Simulation summary

polar orthorhombic (Pca21) ZrO2 with Sn on 3.12% of the cation sites and uncompensated vacancies on 1.56% of the O sites, stress-free, one quasi-random Zr31SnO63 cell
functional: r²SCAN+rVV10
remark: not checked against measurements
isotropic aggregate bulk modulus, (KV + KR)/2: 198 GPa
Hill average of the shear modulus, μH: 103 GPa

polar orthorhombic (Pca21) HfO2, stress-free
functional: PBEsol
remark: not checked against measurements
isotropic aggregate bulk modulus, (KV + KR)/2: 222 GPa
Hill average of the shear modulus, μH: 114 GPa

polar orthorhombic (Pca21) Hf0.5Zr0.5O2 with Al on 12.5% of the cation sites and Nb on 12.5% of the cation sites, stress-free, one quasi-random Hf12Zr12Al4Nb4O64 cell
functional: r2SCAN
remark: not checked against measurements; uncertain, as one strain is very soft
isotropic aggregate bulk modulus, (KV + KR)/2: 69 GPa
Hill average of the shear modulus, μH: 64 GPa

Ce-substituted Pca2₁ ZrO2, 25% of cation sites, relaxed lattice parameters and positions (zero stress), one Zr24Ce8O64 SQS, no configurational averaging
functional: PBEsol
remark: not checked against measurements; the polar phase is strongly distorted
isotropic aggregate bulk modulus, (KV + KR)/2: 196 GPa
Hill average of the shear modulus, μH: 80 GPa

polar Pca2₁ phase of ZrO2 with 6.25 cat.% Y and 6.25 cat.% Ta, relaxed lattice parameters and positions (zero stress), one Zr28Y2Ta2O64 SQS, no configurational averaging
functional: HSE06
remark: not checked against measurements
isotropic aggregate bulk modulus, (KV + KR)/2: 203 GPa
Hill average of the shear modulus, μH: 106 GPa

polar Pca2₁ phase of Hf0.5Zr0.5O2 with 12.5 cat.% Sc and 12.5 cat.% Nb, relaxed lattice parameters and positions (zero stress), one Hf12Zr12Sc4Nb4O64 SQS, no configurational averaging
functional: r²SCAN+rVV10
remark: not checked against measurements
isotropic aggregate bulk modulus, (KV + KR)/2: 203 GPa
Hill average of the shear modulus, μH: 110 GPa

polar orthorhombic (Pca21) HfO2 with Gd on 12.5% of the cation sites and compensating vacancies on 3.12% of the O sites, relaxed lattice parameters and positions (zero stress), one Hf28Gd4O62 SQS, no configurational averaging
functional: PBEsol
remark: not checked against measurements
isotropic aggregate bulk modulus, (KV + KR)/2: 200 GPa
Hill average of the shear modulus, μH: 85 GPa

tetragonal (P42/nmc) phase of ZrO2 with cation-site Al on 3.12% of cation sites and anion-site F on 1.56% of anion sites, relaxed lattice parameters and positions (zero stress), one Zr31AlO63F SQS, no configurational averaging
functional: r²SCAN+rVV10
remark: not checked against measurements
isotropic aggregate bulk modulus, (KV + KR)/2: 189 GPa
Hill average of the shear modulus, μH: 68 GPa